Within r2SCAN+D3(BJ), SnSiS2Te2 (P21) is found to have a formation energy per atom of -0.4 eV atom⁻¹.
Within TM, Zr5Ni2 (C2/c) (remark: doubtful: it includes the strain energy of another functional's geometry) is found to have a formation energy per atom of -0.2 eV atom⁻¹.
Within HSE06 hybrid DFT, Ca5InGa2 (I4/mcm) is found to have a formation energy per atom of -0.4 eV atom⁻¹.
Within HSE06 hybrid DFT, CaLa2Ag2Al7 (R3m) (remark: doubtful: it includes the strain energy of another functional's geometry) is found to have a formation energy per atom of -0.5 eV atom⁻¹.
CaLaRh2Sn4 (P-1) was studied in AM05 (remark: doubtful: it includes the strain energy of another functional's geometry), where its formation energy per atom equals -0.7 eV atom⁻¹.
Co5Ga (C2/m) was studied in HSE06 hybrid DFT, where its formation energy per atom equals -0.2 eV atom⁻¹.
TiVN (P3m1) was studied in optB88-vdW (remark: doubtful: it includes the strain energy of another functional's geometry), where its formation energy per atom equals -1.4 eV atom⁻¹.
YNbSi (P4/nmm) was studied in SCAN+rVV10 (remark: doubtful: it includes the strain energy of another functional's geometry), where its formation energy per atom equals -0.7 eV atom⁻¹.
Within AM05, arsenopyrite-type IrN2 (remark: doubtful: it includes the strain energy of another functional's geometry) is found to have a formation energy per atom of 0.3 eV atom⁻¹.
RbKH2I4 (I422) was studied in AM05, where its formation energy per atom equals -0.8 eV atom⁻¹.
Within r2SCAN meta-GGA, PtPdTe3Se (P3m1) (remark: doubtful: it includes the strain energy of another functional's geometry) is found to have a formation energy per atom of -0.4 eV atom⁻¹.
Within r2SCAN+SOC, TiNb7Al4C4 (P3m1) is found to have a formation energy per atom of -0.7 eV atom⁻¹.
Within DFT (PBEsol), CdTiN2 (Pna21) is found to have a formation energy per atom of -0.8 eV atom⁻¹.
SnSi6C (Cm) was studied in PET-OMat-S (machine-learned potential), where its formation energy per atom equals 0.2 eV atom⁻¹.
Ba2CaB2Se5S (P1) was studied in HSE06 hybrid DFT, where its formation energy per atom equals -1.3 eV atom⁻¹.
Within TM, Mo2PtPd6 (C2/m) (remark: doubtful: it includes the strain energy of another functional's geometry) is found to have a formation energy per atom of -0.1 eV atom⁻¹.
Co5NiCu10 (Amm2) was studied in DFT (PBEsol), where its formation energy per atom equals 0.2 eV atom⁻¹.
Ca2Bi2TeSe3Br2 (Cm) was studied in TM (remark: doubtful: it includes the strain energy of another functional's geometry), where its formation energy per atom equals -1.2 eV atom⁻¹.
Within HSE06 hybrid DFT, HfTiInN (P-3m1) (remark: doubtful: it includes the strain energy of another functional's geometry) is found to have a formation energy per atom of -1.1 eV atom⁻¹.
Mg3AgIn12 (P4/mmm) was studied in DFT (PBEsol), where its formation energy per atom equals 0.0 eV atom⁻¹.
La4Co2Sn5 (C2/m) was studied in DFT (PBEsol), where its formation energy per atom equals -0.7 eV atom⁻¹.
Within HSE06 hybrid DFT, Au2Rh2Ge2Se7S (Cm) is found to have a formation energy per atom of -0.4 eV atom⁻¹.
Within mBEEF, Li4BaAs2 (R-3m) (remark: doubtful: it includes the strain energy of another functional's geometry) is found to have a formation energy per atom of -1.0 eV atom⁻¹.
Within DFT (PBEsol), LaFe2AlO6 (Imm2) (remark: doubtful) is found to have a formation energy per atom of -2.2 eV atom⁻¹.